Calculated properties

Compound	System	Method	Remark	Result
BuSH adsorbed on bare cubic TaN(100), distorted	coverage 0.65 per nm², intact	r²SCAN+rVV10	the thin slab distorts; the surface is metastable, as it has a lower form	minimum S-Ta distance between adsorbate S and surface Ta 2.63 Å; largest S-C bond length change upon adsorption 0.014 Å; largest C-H bond length change upon adsorption 0.011 Å
dipolar dissociation (DD) channel e⁻ + CH2CHO → O⁻ + [C2H3]⁺ + e⁻ (gas phase)	parent molecule: vinoxy radical	ωB97M-V//ωB97X-D3(BJ)	not checked against measurements	minimum energy thermochemically required for the reaction at 0 K 12.50 eV
Ge-substituted wurtzite Al0.75Sc0.25N (cation-site fraction 6.25%) with compensating cation vacancies (cation-site fraction 2.08%)	stress-free, one quasi-random Al32Sc12Ge3N48 cell, single domain	DFT-PBEsol	not checked against measurements	elastic stiffness C11 299 GPa; elastic stiffness C12 139 GPa; elastic stiffness C13 115 GPa; elastic stiffness C33 218 GPa; elastic stiffness C44 91 GPa
HF attack on the [BF(OH)2-OH]⁻ ion in water with cleavage of its B-O bond	3 further explicit waters, etchant at 1 mol/L, dissociative path	ωB97M-V/SMD//B3LYP-D4	this method missed its lab check	maximum Gibbs energy rise from the reactants or any minimum to a later transition state at 25 °C 31.8 kJ mol⁻¹; lg(k/s⁻¹) per bond from Eyring theory at 25 °C and c(etchant) = 1 mol/L 7.2
Ag in place of one Mo atom 1.5 Å below the Si-terminated Mo3Si(110) surface	Ag relaxes off the site	BEEF-vdW on rescaled rev-vdW-DF2 geometries	the same calculation in rev-vdW-DF2 missed its lab check on pure metals	substitution energy of Ag for Mo relative to bulk Ag and bulk Mo 1.66 eV; impurity segregation energy, E(this site) − E(same site type 4.1 Å deep) -1.24 eV
Σ19 CSL symmetric tilt boundary on (532) with misorientation axis [-111] in body-centred cubic W	-	DFT (r2SCAN)	not checked against measurements	work of separation of the interface 5.32 J/m²
RhCp(CO)2 adsorbed on Si-terminated MnP-type RhSi(011) (axes b < a < c)	-	r²SCAN+rVV10//rev-vdW-DF2	the same calculation in rev-vdW-DF2 missed its lab check on binding energies; some starts fell apart, so it may be short-lived	G_ads (harmonic), 10 Pa, 200 °C -0.79 eV; G_ads (harmonic), 10 Pa, 300 °C -0.50 eV; G_ads (harmonic), 10 Pa, 400 °C -0.21 eV
gaseous InCl2(dmp)	name: dichloro(3-dimethylaminopropyl)indium	ωB97M-V without VV10//ωB97X-D3(BJ)	-	net dipole moment 6.45 D